First-principles data

When the neutral Ru(Al) defect (8-fold site) in tetragonal Ru2CoAl3 (#129) (24-atom simulation cell) is calculated with GAM (remark: doubtful), the M_tot per cell is 2.317 μB.
We ran r²SCAN on the Co(Nb) defect in fergusonite yttrium niobate (substitution level 1/4) and found that its M_tot per cell is 4 μB and its max. atomic spin moment ms is 2.479 μB.
We ran r²SCAN on W substituting for Ge in rutile GeO2 (P42/mnm) (1 in 16) and found that its M_tot per cell is 1.926 μB.
When the neutral Hf(i) defect in tetragonal Cs2HfBrI5 (#107) (36-atom simulation cell) is calculated with DD-r²SCANH, the M_tot per cell is 2 μB and the max. atomic spin moment ms is 0.518 μB.
We ran SCAN+rVV10 on the Si(N) defect in tetragonal NaTaN2 (#122) (substitution level 1/16) and found that its M_tot per cell is 1 μB and its max. atomic spin moment ms is 0.206 μB.
When the Ni(In) defect in InGaO3 II (substitution level 1/6) is calculated with HSE12s, the M_tot per cell is 1 μB and the max. atomic spin moment ms is 1.270 μB.
When the neutral H(i) defect in trigonal Cs2LaLuS4 (#164) (32-atom simulation cell) is calculated with r²SCAN, the M_tot per cell is 1 μB and the max. atomic spin moment ms is 0.159 μB.
We ran GGA-PBEsol on the Hg(Al) defect in magnesium aluminate spinel (substitution level 1/16) and found that its M_tot per cell is 1 μB and its max. atomic spin moment ms is 0.215 μB.
We ran GGA-PBEsol on the Co(Mn) defect (15-fold site) in hexagonal Mn5Si3 (#193) (substitution level 1/20) (remark: doubtful: the cells may be in different spin or electronic states, so their differences needn't come from the stated change) and found that its M_tot per cell is 4.767 μB.
When the neutral v(I) defect (next to 2 Ag) in monoclinic BaAgI3 (#12) (30-atom simulation cell) is calculated with WC (remark: doubtful: the moment doesn't fit the electron count, so bands are partly filled on this k-mesh), the M_tot per cell is 0.652 μB and the max. atomic spin moment ms is 0.138 μB.
When the Mo(Mg) defect (site 2 of 2) in clinoenstatite-type magnesium metagermanate (25% Mo substitution) is calculated with GGA-PBEsol (remark: doubtful: the moment doesn't fit the electron count, so bands are partly filled on this k-mesh), the M_tot per cell is 2.686 μB and the max. atomic spin moment ms is 1.755 μB.
We ran LDA on the neutral v(As) defect in rhombohedral Cs2K2HgAs2 (#166) (28-atom simulation cell) (remark: doubtful) and found that its M_tot per cell is 0.000 μB and its max. atomic spin moment ms is 0.000 μB.
We ran HSEsol on the Mg(Pt) defect in Cu3Au-type MnPt3 (substitution level 1/24) (remark: doubtful: the cells may be in different spin or electronic states, so their differences needn't come from the stated change) and found that its M_tot per cell is 37.93 μB.
When the N(O) defect in rhombohedral CdPbO3 (#148) (substitution level 1/18) is calculated with optB88-vdW, the M_tot per cell is 1.04 μB and the max. atomic spin moment ms is 0.844 μB.
When the Sc(Li) defect (site 1 of 2) in Föppl-structure lithium peroxide (substitution level 1/16) is calculated with TASK, the M_tot per cell is 2 μB and the max. atomic spin moment ms is 0.619 μB.
We ran r²SCAN on P substituting for Se (site 3 of 8) in HgZn7Se8 (Pm) (1 in 16) (remark: doubtful) and found that its M_tot per cell is 0.429 μB and its max. atomic spin moment ms is 0.095 μB.
We ran PBEsol+SOC on Pt substituting for Ni in PdNiF6 (R-3) (1 in 4) and found that its M_tot per cell is 4.005 μB, its max. atomic spin moment ms is 1.575 μB and its max. abs. orbital moment on a single atom is 0.123 μB.
We ran r²SCAN on Co substituting for Ni in InNiO3 (R3c) (1 in 8) (remark: doubtful: the moment doesn't fit the electron count, so bands are partly filled on this k-mesh) and found that its M_tot per cell is 8.168 μB and its max. atomic spin moment ms is 1.135 μB.
When V substituting for Zn in wurtzite ZnS (P63mc) (1 in 24) is calculated with GGA-PBEsol, the M_tot per cell is 3 μB and the max. atomic spin moment ms is 2.244 μB.
We ran HSE on the Te(Se) defect (next to 3 Cr and 1 Cu) in tetragonal SnCuCr4Se8 (#119) (substitution level 1/16) and found that its M_tot per cell is 23.85 μB and its max. atomic spin moment ms is 3.146 μB.
When a neutral Y vacancy (14-fold site) in YO (R-3m) (28-atom cell) is calculated with GGA-PBEsol, the M_tot per cell is 1 μB and the max. atomic spin moment ms is 0.028 μB.
We ran GGA-PBEsol on the Se(Br) defect in tetragonal potassium tetrabromoplatinate(II) (#123) (substitution level 1/16) and found that its M_tot per cell is 1 μB.
When P substituting for O in KScO2 (P63/mmc) (1 in 16) is calculated with GGA-PBEsol, the M_tot per cell is 1 μB and the max. atomic spin moment ms is 0.484 μB.
When a vanadium-on-Cd substitution (next to 3 S and 1 Te) in trigonal MgCd2STe2 (#156) (substitution level 1/8) is calculated with HSE, the M_tot per cell is 2.999 μB and the max. atomic spin moment ms is 2.546 μB.